Calculated properties

| Compound | Space group | Functional | Remark | top zone-centre optical mode [cm-1] |
|---|---|---|---|---|
| Y-124 (Ba$_{2}$YCu$_{4}$O$_{8}$) | - | r2SCAN | without LO-TO splitting | 613 |
| MnV$_{2}$(PO$_{4}$)$_{3}$ | C2/c | r²SCAN+U | has imaginary modes; without LO-TO splitting | 1073 |
| Gd$_{3}$NbO$_{7}$ | C222$_{1}$ | r2SCAN | without LO-TO splitting | 840 |
| Cs2ThBr5Cl | No. 107 | r²SCAN+rVV10 | without LO-TO splitting | 275 |
| NiF$_{3}$ | R$\bar{3}$ | PBEsol+U | without LO-TO splitting | 605 |
| Zn$_{7}$P$_{10}$ | Fdd2 | r2SCAN | without LO-TO splitting | 496 |
| Mg$_{2}$PdO$_{4}$ | Imma | r2SCAN | without LO-TO splitting | 652 |
| rhombohedral ZnIn$_{2}$S$_{4}$ | - | r²SCAN+rVV10 | without LO-TO splitting | 372 |
| KHf$_{2}$(AsO$_{4}$)$_{3}$ | R$\bar{3}$c | r2SCAN | has imaginary modes; without LO-TO splitting | 1019 |
| MnInF$_{3}$ | Ama2 | r²SCAN+U | has imaginary modes; without LO-TO splitting | 454 |
| Ba$_{2}$SrGa$_{2}$As$_{4}$ | C2/m | r²SCAN+rVV10 | without LO-TO splitting | 248 |
| Cs$_{2}$CoI$_{4}$ | Pnma | r²SCAN+U+rVV10 | without LO-TO splitting | 213 |